[B3LYP-D4/C-PCM] transition state in the aqueous cleavage of the Sc-N bond of Sc(OH)2(H2O)-NHSc(OH)2(H2O) (a cluster model of ScN) by OH⁻, 3 further explicit waters, etchant at 1 mol/L, hydrolysis; at this point: Sc-N breaks and H transfer: Sc–N(leaving group) distance = 2.847 Å, unsigned wavenumber of the imaginary mode = 148 cm^-1
[PBE0-D3(BJ)] gaseous Sc(triaz)3, triaz: 1,3-diisopropyltriazenido: R(Sc-N), central atom-ligand = 2.193 Å, IAO atomic charge at the Sc centre = 1.27 e, Q_Bader of the central Sc = 2.12 e